Simulation summary

r²SCAN+rVV10 gives a free-standing (011) film of 10 cation layers cut from monoclinic (P21/c) ZrO2 (bare) (remark: not checked against measurements) a mean bond length in cation layer 1 (counted from the surface, mean of both faces) of 2.078 Å, a mean bond length in cation layer 2 (counted from the surface, mean of both faces) of 2.138 Å, a mean bond length in cation layer 3 (counted from the surface, mean of both faces) of 2.141 Å, a mean bond length in cation layer 4 (counted from the surface, mean of both faces) of 2.145 Å and a mean bond length in cation layer 5 (counted from the surface, mean of both faces) of 2.144 Å.
r²SCAN+rVV10 gives an unsupported 8-cation-layer (110) slab cleaved from ferroelectric o-Hf0.5Zr0.5O2 (Pca21) (polar axis along c, alternating Hf/Zr layers, 3 extra O per 37 Å² on each face, bound as peroxide) (remark: not checked against measurements) a mean bond length in cation layer 1 (counted from the face with the higher vacuum level) of 2.104 Å, a mean bond length in cation layer 2 (counted from the face with the higher vacuum level) of 2.116 Å, a mean bond length in cation layer 3 (counted from the face with the higher vacuum level) of 2.142 Å, a mean bond length in cation layer 4 (counted from the face with the higher vacuum level) of 2.138 Å, a mean bond length in cation layer 5 (counted from the face with the higher vacuum level) of 2.139 Å and a mean bond length in cation layer 6 (counted from the face with the higher vacuum level) of 2.142 Å.
r²SCAN+rVV10 predicts that an unsupported (001) nanosheet comprising 5 cationic layers of m-HfO2 (P21/c) (clean slab) (remark: not checked against measurements) has a mean bond length in cation layer 1 (counted from the surface, mean of both faces) of 2.053 Å, a mean bond length in cation layer 2 (counted from the surface, mean of both faces) of 2.112 Å and a mean bond length in cation layer 3 (counted from the surface, mean of both faces) of 2.118 Å.
r²SCAN+rVV10 predicts that a wurtzite ZnO (10-10) slab model (space group P63mc, 2 cation layers, no substrate) (clean slab) (remark: not checked against measurements; the film left that phase as it relaxed, and what it became depends on the search) has a mean bond length in cation layer 1 (counted from the surface, mean of both faces) of 1.903 Å.
r²SCAN+rVV10 gives a Pbcn TiO2 (001) slab model (α-PbO2 prototype, 2 cation layers, no substrate) (4.5 x 5.5 x 4.9 Å reference cell for hkl, uncovered surfaces) (remark: not checked against measurements; the film left that phase as it relaxed, and what it became depends on the search) a mean bond length in cation layer 1 (counted from the surface, mean of both faces) of 1.861 Å.